[rev-vdW-DF2] InBN2 (P-6m2, no. 187) (remark: doubtful: the cell is unstable against strain in DFT): C11 = -176600 GPa, C12 = 177100 GPa, C13 = 63.90 GPa, C33 = 30.94 GPa, C44 = 35.40 GPa
[LDA] Sr3HfMn2O9 (P4mm, no. 99), biaxial ε_∥ = -0.75%, (001) plane: calculated bandgap energy = 0.00 eV
[PBE] SrPbTi2O6 (P4/mmm), -3% uniaxial strain along [001]: volume per atom = 12.2 Å^3/atom
[PBEsol] Sc2BiO4I (P4/mmm): density ρ = 5.383 g/cc, mean distance to the closest neighbouring atom = 2.201 Å, unit cell dimension a = 3.904 Å, unit cell dimension c = 9.914 Å, average distance from the I site to its 2 nearest neighbors = 2.830 Å